DFT results

Calculations on InSb (F-43m) at a substitutional Sn doping level of 4.5×10²⁰ cm⁻³ (In-site dopant fraction x = 3.12%) (periodic array of neutral dopants, at the undoped r2SCAN+rVV10 lattice, no spin-orbit coupling) with TASK on r2SCAN geometries (remark: not checked against measurements) yield a shift of the valence band edge on doping (aligned at the host's cores) of -0.035 eV, a spectral weight kept by the valence band edge of 100 %, a share of the valence band edge on Sn of 0.5 %, a shift of the conduction band edge on doping (aligned at the host's cores) of -0.122 eV, a spectral weight kept by the conduction band edge of 93 % and a share of the conduction band edge on Sn of 3.7 %.
With TASK on r2SCAN geometries, we obtain for c-Ge (Fd-3m) at a substitutional Mg doping level of 3.4×10²⁰ cm⁻³ (atomic fraction 0.781%) (periodic array of neutral dopants, at the undoped r2SCAN lattice, no spin-orbit coupling, conduction band edge taken at L) (remark: not checked against measurements) a shift of the valence band edge on doping (aligned at the host's cores) of 0.150 eV, a spectral weight kept by the valence band edge of 83 %, a share of the valence band edge on Mg of 1.0 %, a shift of the conduction band edge on doping (aligned at the host's cores) of 0.040 eV, a spectral weight kept by the conduction band edge of 95 % and a share of the conduction band edge on Mg of 0.0 %.